First-principles data

Task: estimate the MACE-MPA-0 (machine-learned potential) result for CrN (space group P63/mmc) (-3% uniaxial strain along [1-100], other dimensions held).
Answer: energy relative to the unstrained cell 8.628 meV/atom and uniaxial stress, positive in tension -12.57 GPa

Q: What does GGA-PBEsol give for MoPt$_{3}$Cu$_{2}$ (space group P4/mmm) (-0.5% equibiaxial strain in (001))?
A: The density of states within about 0.2 eV of the Fermi level is 0.585 states/eV per atom, the energy relative to the unstrained cell is 0.703 meV/atom and the mean in-plane stress, positive in tension is -1.528 GPa.